With HSE06+D3(BJ), we obtain for ordered Hf0.5Ti0.5S0.5Se1.5 (Pm) ([010], [100] shear strain component = +3%) a calculated lowest direct band-gap energy E_dir of 0.736 eV.
With HSE06, we obtain for Zr3GeO8 (I-42m) (at 4.5 GPa) an effective mass of electrons of 1.17 m₀.